Calculated properties

HSE06 run on ZrSiO4 (I41/amd), Al on Si's site (remark: not checked against measurements) finished: PL FWHM (300 K, electron capture, initial charge 0) = 0.76 eV
HSE06 ΔSCF on r2SCAN geometries run on diamond cubic silicon, Cu in an interstitial position, charge +1, atom: Si with 4 Si at 2.35 to 2.40 Å and 1 Cu at 2.41 Å, 2.4 Å from the defect (remark: such values missed their lab check; one k-point can split like atoms by about 0.3 eV; the frozen core may make Si's shifts 10 to 20% too large) finished: Si 2p binding energy shift with respect to the pristine bulk = 0.53 eV
LC-ωPBE-D3(BJ)/SMD//B3LYP-D4 run on oxidation of the Ge–H bond in the germanium cluster model GeH(GeH3)2-H by HO2⁻ in water, 1 further explicit water, etchant at 1 mol/L, one-step oxidation (remark: this method missed its lab check; with so few waters the separated reactants lie too high, so the etchant seems too reactive) finished: ΔG_RC relative to isolated reactants (T = 25 °C) = 29.6 kJ mol⁻¹, transition-state free energy relative to infinitely separated reactants at 25 °C (Ge–O and H–O bonds form as Ge–H and O–O bonds break) = 151.4 kJ mol⁻¹, product-complex free energy at 25 °C, referenced to the free reactants = -333.1 kJ mol⁻¹
B2GP-PLYP-D3(BJ)//ωB97X-D3(BJ) run on gas-phase dissociation TaF4(NHMe) → TaF4 + NHMe (remark: not checked against measurements) finished: bond dissociation energy (BDE) at 0 K = 4.12 eV